Formula; Space group; Functional; Mean atomic volume [Å³/atom]
In2AlP3; I-4m2; GFN1-xTB (tight binding); 24.6